formula, space group, system, method, result
MgLa2FeO6, C2/m, at 4 GPa, r²SCAN, magnetization M 0.20 Bohr magnetons per atom
GaNbF8, "Amm2, orthorhombic", using the InNbF8 cell parameters, evGW0@r2SCAN, computed bandgap energy 8.39 eV